Computed values

When ScAg$_4$Al (F$\bar{4}$3m, No. 216) (on the lattice of ScCu4Al) is calculated with r²SCAN, the N(E) within ~0.2 eV of E$_F$ is 0.223 states/eV per atom.
We ran r²SCAN+SOC on ZrRhPdCu (Pmmm, No. 47) and found that its N(E) within ~0.2 eV of E$_F$ is 0.208 states/eV per atom and its average electron speed at the Fermi level is 3.977 10⁵ m/s.
We ran rVV10 on Hf$_2$Nb$_2$CN$_3$ (Pmm2, No. 25) and found that its N(E) within ~0.2 eV of E$_F$ is 0.333 states/eV per atom.
We ran HSE06 on Ba$_2$Zn$_4$Al$_2$SiGe (Amm2, No. 38) (-0.75% uniaxial strain along [001]) and found that its N(E) within ~0.2 eV of E$_F$ is 0.301 states/eV per atom.
When CaZnGe (P6$_3$/mmc, No. 194) is calculated with HSE06, the N(E) within ~0.2 eV of E$_F$ is 0.103 states/eV per atom.
When NbCo$_2$Cu (Fm$\bar{3}$m, No. 225) (+0.75% biaxial strain in the (001) plane) is calculated with HSE06, the N(E) within ~0.2 eV of E$_F$ is 0.168 states/eV per atom, the average electron speed at the Fermi level is 3.778 10⁵ m/s, the strain energy per atom is 1.085 meV/atom and the mean in-plane stress σ$_∥$ (positive = tensile) is 1.850 GPa.
When Pd$_2$NiRu$_5$ (I4/mmm, No. 139) is calculated with WC, the N(E) within ~0.2 eV of E$_F$ is 1.411 states/eV per atom.
We ran r²SCAN on V$_5$Zn (Cmmm, No. 65) and found that its N(E) within ~0.2 eV of E$_F$ is 1.013 states/eV per atom, its unscreened plasma energy averaged over polarisation directions is 4.344 eV and its directionally averaged resistivity–mean free path product is 8.554 10⁻¹⁶ Ω m².